| Compound | System | Functional | Remark | est. post-escape outward K.E. of AlCl3 (recoil energy 9.972 eV) [eV] |
|---|---|---|---|---|
| α-Al2O3(0001), initially bare, with O replaced by 2 Cl at 5.1 per nm² | recoil ejection of AlCl from the surface, kick along the outward normal to the group fragment of 1 Al and 1 Cl as a whole with ligands that it shared with its neighbours, which has 2 Al-O, 2 Al-Cl and 1 Cl-Al bonds to the surface and whose Al lies 4.32 Å below the highest atom, 1.37 nm² cell at 0 K | r²SCAN molecular dynamics | not checked against measurements; may be off, as the trajectory didn't conserve energy well | 0.47 |